Simulation summary

compound, space group, theory, canting angle [°], weak moment per magnetic atom [μB]
MnO₃Se, "Pnma, no. 62", r2SCAN+U with spin-orbit coupling, 0.33, 0.029
FeO₃, "I222, no. 23", r2SCAN+U with spin-orbit coupling, 0.44, 0.036
F₃IMn₂, "C2, no. 5", r2SCAN+U with spin-orbit coupling, 0.78, 0.070